Computed values

1. GaN(10-10) slab with each top Ga terminated by a single NH2 and each top N by a single H, C atom (in C2H3O2, which has no bond to the surface; bonded to 2 O and C) of reacted acetic acid (split into C2H3O2 (with no bond to the surface) and H (on N)), adsorbed at an areal density of 1.01/nm²: r2SCAN+rVV10 (remark: other products may be lower) shortest bond length C-O 1.25 Å, longest bond length C-O 1.27 Å, bond length C-C 1.52 Å, height above the adsorbate-free surface's top heavy atom 1.4 Å